DFT results

MACE-MPA-0 (machine-learned potential) gives Hf3Nb2C5 (R-3m) (+2.4% biaxial strain in the (0001) plane) a strain energy of 24.20 meV atom⁻¹ and an average in-plane stress (tensile positive) of 12.98 GPa.
GGA-PBEsol predicts that Ge<sub>5</sub>C<sub>3</sub> (No. 8) ((001) plane strained biaxially by +1.5%) (remark: doubtful) has a strain energy of 3.553 meV atom⁻¹.
MACE-MPA-0 (machine-learned potential) gives cobaltous oxide (CoO) (No. 160) ((0001) plane strained biaxially by -1%) (remark: doubtful) a strain energy of 1.996 meV atom⁻¹ and an average in-plane stress (tensile positive) of -2.654 GPa.
r2SCAN+D3(BJ) predicts that MgSn5O6 (P4mm) (-0.75% biaxial strain in the (001) plane) has a strain energy of 1.343 meV atom⁻¹ and an average in-plane stress (tensile positive) of -1.490 GPa.
PET-OMAD-S (machine-learned potential) gives rock-salt BaS (Fm-3m) (+2% uniaxial strain along [110], other dimensions held) a strain energy of 2.921 meV atom⁻¹ and a σ<sub>uniaxial</sub> (tensile > 0) of 1.437 GPa.
LDA gives VScCa<sub>2</sub>O<sub>6</sub> (No. 87) ((001) plane strained biaxially by -2%) a strain energy of 9.142 meV atom⁻¹ and an average in-plane stress (tensile positive) of -6.957 GPa.
PET-OMat-S (machine-learned potential) gives Ni3Sn2Bi2 (C2/m) (-3% biaxial strain in the (010) plane) a strain energy of 12.59 meV atom⁻¹ and an average in-plane stress (tensile positive) of -3.654 GPa.
MACE-MPA-0 (machine-learned potential) gives Ni<sub>3</sub>CoSi<sub>8</sub> (No. 12) ((010) plane strained biaxially by +1.5%) a strain energy of 4.632 meV atom⁻¹ and an average in-plane stress (tensile positive) of 3.582 GPa.
PBE+D3(BJ) gives GeSi<sub>2</sub>O<sub>6</sub> (No. 21) (-2.25% strain along the [001] axis, no transverse cell relaxation) a strain energy of 3.731 meV atom⁻¹ and a σ<sub>uniaxial</sub> (tensile > 0) of -3.661 GPa.
PET-OMat-S (machine-learned potential) gives rutile titanium(IV) oxide (No. 136) ((001) plane strained biaxially by +0.5%) a strain energy of 0.554 meV atom⁻¹ and an average in-plane stress (tensile positive) of 1.652 GPa.
GGA-PBE predicts that BiGaAg<sub>6</sub> (No. 25) ((001) plane strained biaxially by -1.5%) (remark: doubtful) has a strain energy of 2.488 meV atom⁻¹.
r2SCAN+rVV10 gives lanthanum pyrosilicate (La<sub>2</sub>Si<sub>2</sub>O<sub>7</sub>) (No. 227) (uniaxial strain ε = -0.8% along [001]) a strain energy of 0.509 meV atom⁻¹ and a σ<sub>uniaxial</sub> (tensile > 0) of -1.794 GPa.
Stillinger-Weber (force field) gives CdZn3S2Se2 (P3m1) (+1.2% uniaxial strain along [1-100]) a strain energy of 0.882 meV atom⁻¹ and a σ<sub>uniaxial</sub> (tensile > 0) of 1.058 GPa.
r²SCAN gives Hf<sub>2</sub>CN (No. 166) ((11-20) plane strained biaxially by +3%) (remark: doubtful) a strain energy of 37.45 meV atom⁻¹.
EAM (force field) gives Co<sub>3</sub>Fe<sub>5</sub> (No. 229) ((001) plane strained biaxially by +1.6%) a strain energy of 2.785 meV atom⁻¹ and an average in-plane stress (tensile positive) of 2.477 GPa.
rigid-ion Morse (force field) gives ZrO2 (P42/nmc) (-1.6% uniaxial strain along [100]) (remark: doubtful) a strain energy of 3.112 meV atom⁻¹ and a σ<sub>uniaxial</sub> (tensile > 0) of -5.715 GPa.